First-principles data

ordered Hf0.5Zr0.5O2 (space group No. 7), Al-Al pair (Al_Zr–Al_Zr), polar orthorhombic phase, Hf and Zr in alternate (001) planes, charge -1, spin 1/2, about C1 symmetry, nucleus: Zr with 7 O at 2.04 to 2.32 Å, 3.55 Å from the atom with the most spin by PBEsol on HSE06 geometries (remark: this charge is never the stable one; the isotropic part is numerically unsure by about 3 MHz; the isotropic part lacks core polarization) -> ⁹¹Zr isotropic hyperfine coupling constant 5.26 MHz